Computed values

SG4 predicts that Ba3Al2In4 (space group C2/m) has an electronic density of states near the Fermi level (within about 0.2 eV) of 0.514 states/eV per atom.

LAK gives Ag8Cu (space group P-3m1) (remark: doubtful: it includes the strain energy of another functional's geometry) a heat of formation of 0.10 eV per atom.